Task: estimate the GGA-PBEsol result for ordered Mo3Ga0.5Al0.5 (Pm-3).
Answer: lattice parameter a 4.918 Å

Task: estimate the GGA-PBEsol result for Cu3Se2 (Cmm2).
Answer: lattice parameter a 5.336 Å, lattice parameter b 5.363 Å and lattice parameter c 5.692 Å

Task: estimate the GGA-PBEsol result for a gold-for-magnesium substitution (Au_Mg) (site 3 of 5) in Mg5ZnO6 (Amm2) (1 in 20).
Answer: lattice parameter a 4.217 Å, lattice parameter b 3.517 Å, lattice parameter c 18.28 Å, avg. dopant–NN distance (5 neighbors) 2.236 Å and relative change in volume per atom 1.648 %

Task: estimate the GGA-PBEsol result for Ir3Rh (I4/mmm).
Answer: lattice parameter a 3.818 Å, lattice parameter c 7.641 Å, ρ 20.27 g/cm^3, avg. NN distance r_NN 2.700 Å and minimum nearest-neighbour distance 2.700 Å

In the lab, NiMn (Pm-3m) shows a = 2.97 Å (β, cubic, powder, precipitate isolated from aged Fe-Ni-Mn martensite, X-ray diffraction).
Task: estimate the GGA-PBEsol result for B2 NiMn (Pm-3m).
Answer: lattice parameter a 2.870 Å, ρ 7.981 g/cm^3, avg. NN distance r_NN 2.486 Å and minimum nearest-neighbour distance 2.486 Å

Task: estimate the PBE+D3(BJ) result for a sulfur-for-selenium substitution (S_Se) (site 2 of 3) in ordered GaTe0.25Se0.75 (P3m1) (1 in 12).
Answer: lattice parameter a 3.842 Å, lattice parameter c 16.18 Å, avg. dopant–NN distance (3 neighbors) 2.397 Å and relative change in volume per atom -0.699 %

Q: What does GGA-PBEsol give for a calcium-for-strontium substitution (Ca_Sr) in SrYCoO4 (I4mm) (1 in 5)?
A: The lattice parameter a is 3.688 Å, the lattice parameter c is 11.82 Å, the avg. dopant–NN distance (9 neighbors) is 2.552 Å and the relative change in volume per atom is -0.942 %.

Task: estimate the GGA-PBE result for Al substituting for Sn in SnSi2C3 (P3m1) (1 in 4).
Answer: lattice parameter a 3.220 Å, lattice parameter c 8.036 Å, avg. dopant–NN distance (4 neighbors) 1.993 Å and relative change in volume per atom -3.125 %

Task: estimate the DFT-LDA result for AuCuSn2 (Pnnm).
Answer: lattice parameter a 5.187 Å, lattice parameter b 7.211 Å, lattice parameter c 4.271 Å, ρ 10.35 g/cm^3, avg. NN distance r_NN 2.648 Å and minimum nearest-neighbour distance 2.593 Å

Task: estimate the GGA-PBE result for GaAl3O6 (R-3).
Answer: lattice parameter a 4.872 Å, lattice parameter c 26.52 Å, ρ 4.508 g/cm^3, avg. NN distance r_NN 1.883 Å and mean bond length at the Ga site for 6-fold coordination 2.013 Å

Q: What does PBE+D3(BJ) give for an arsenic-for-tellurium substitution (As_Te) (next to 3 W) in NbWS2Te2 (P3m1) (1 in 8)?
A: The lattice parameter a is 3.385 Å, the lattice parameter c is 12.74 Å, the avg. dopant–NN distance (3 neighbors) is 2.587 Å and the relative change in volume per atom is -1.513 %.

Q: What does GGA-PBEsol give for a zinc-for-indium substitution (Zn_In) (6-fold site) in AgIn5S8 (F-43m) (10% Zn)?
A: The lattice parameter a is 10.74 Å, the avg. dopant–NN distance (6 neighbors) is 2.519 Å and the relative change in volume per atom is -1.942 %.

Q: What does PBE+D3(BJ) give for an antimony-for-titanium substitution (Sb_Ti) (site 1 of 2) in HfZrTi2S8 (P2/m) (1 in 4)?
A: The lattice parameter a is 6.163 Å, the lattice parameter b is 3.558 Å, the lattice parameter c is 11.28 Å, the avg. dopant–NN distance (6 neighbors) is 2.562 Å and the relative change in volume per atom is 3.521 %.

Q: What does PBE+D3(BJ) give for ordered WS1.5Se0.5 (Pmm2)?
A: The lattice parameter a is 3.185 Å, the lattice parameter b is 12.33 Å and the lattice parameter c is 5.512 Å.

Task: estimate the PBE+D3(BJ) result for CuSnO2 (P4mm).
Answer: lattice parameter a 3.847 Å, lattice parameter c 4.133 Å, ρ 5.816 g/cm^3, avg. NN distance r_NN 2.032 Å and average interlayer distance d 4.133 Å

Q: What does GGA-PBEsol give for a germanium-for-silicon substitution (Ge_Si) (next to 2 Ni) in Hf3Ni2Si3 (Cmcm) (8.33% Ge)?
A: The lattice parameter a is 3.812 Å, the lattice parameter b is 9.775 Å, the lattice parameter c is 12.82 Å, the avg. dopant–NN distance (2 neighbors) is 2.443 Å and the relative change in volume per atom is 0.374 %.